DFT results

With optB86b-vdW, we obtain for a bilayer of GaSe-type Ga2SSe (S-Ga-Ga-Se from the bottom) in AbbA CaaC stacking (sites lettered from the bottom, anions in capitals) (remark: not checked against measurements; sensitive to the choice of valence shells) a relative stacking energy (AbbA BccB set to zero) of 3.23 meV per unit cell and a distance from the top atomic plane of the lower layer to the bottom atomic plane of the upper layer of 3.189 Å.
Calculations on a bilayer of GaSe-type In2SeTe (Te-In-In-Se from the bottom) on GaSe-type In2SeTe (Se-In-In-Te from the bottom) midway between AbbA BccB and AbbA CaaC stacking (sites lettered from the bottom, anions in capitals) with DFT-LDA (remark: not checked against measurements) yield a relative stacking energy (AbbA BccB set to zero) of 25.04 meV per unit cell and a distance from the top atomic plane of the lower layer to the bottom atomic plane of the upper layer of 3.313 Å.